Calculated properties

r²SCAN run on WC (P-6m2), WC-type structure, in biaxial tension in (10-10), equal strains in the plane, free along its normal (remark: past the first instability in r2SCAN) finished: W-C bond length (most elongated bond) under a biaxial strain of 12% = 2.419 Å, W-C bond length (most elongated bond) under a biaxial strain of 14% = 2.462 Å, W-C bond length (most elongated bond) under a biaxial strain of 16% = 2.511 Å, W-C bond length (most elongated bond) under a biaxial strain of 17% = 2.535 Å, W-C bond length (most elongated bond) under a biaxial strain of 18% = 2.566 Å